Simulation summary

indium phosphide (InP) was studied in HSE06@PBE, where its calculated VBM–CBM gap equals 1.24 eV. Measurements on it find a band gap of 1.34 eV (cubic, 293 K).

GeSi2N4 (Imma) ((001)-plane biaxial strain: -1.6%) was studied in GFN1-xTB (tight binding), where its effective mass of electrons equals 0.34 m_e.

IrCoGeSi (P2_1) (+1% [001] uniaxial strain) was studied in DFT-PBEsol (remark: doubtful: the average over energy may be far from the value at the Fermi level itself, and can even change the other way), where its electronic density of states near the Fermi level (within about 0.2 eV) equals 0.307 states/eV per atom.

KCu4As2 (R-3m) ((0001)-plane biaxial strain: -1.5%) was studied in DFT-PBE, where its lattice parameter a equals 4.078 Å, its c-axis lattice parameter equals 26.44 Å, its density ρ equals 5.796 g/cc, its mean nearest-neighbor separation equals 2.583 Å, its smallest first-neighbour distance of copper equals 2.416 Å and its distance from copper to the furthest atom in its first coordination sphere equals 3.074 Å. In experiments on unstrained KCu4As2 (CaCu4P2 type, R-3m), a = 4.12, c = 25.956 Å.